Simulation summary

trigonal Mn₂GeBr₆ (No. 162) was studied in r²SCAN+rVV10, where its volume equals 27.5 Å³/atom. Within r²SCAN-L, tetragonal PdAuIn (No. 107) (-1.5% [001] uniaxial strain) is found to have a calculated band gap of 0.00 eV. Within PBEsol, tetragonal Ti₄CrMoFe₂ (No. 123) (remark: without LO-TO splitting) is found to have a top optical phonon of 332 cm-1. orthorhombic Ge₃O₄ (No. 55) (sheared by +2.25% between the [100] and [010] axes) was studied in N12, where its calculated smallest direct gap equals 1.820 eV. Within optB88-vdW, tetragonal carbon diselenide (No. 136) (remark: without LO-TO splitting) is found to have a top optical phonon of 1227 cm-1. rhombohedral Pb₄CdSe₂Te₃ (No. 160) was studied in MACE-MPA-0 (machine-learned potential) (remark: without LO-TO splitting), where its top optical phonon equals 147 cm-1. orthorhombic CoAgCu₆ (No. 25) was studied in HSE06, where its calculated band gap equals 0.00 eV. Within SevenNet-l3i5 (machine-learned potential), hexagonal Co₄PdCu (No. 174) (+0.8% [11-20] uniaxial strain) is found to have a volume of 11.9 Å³/atom.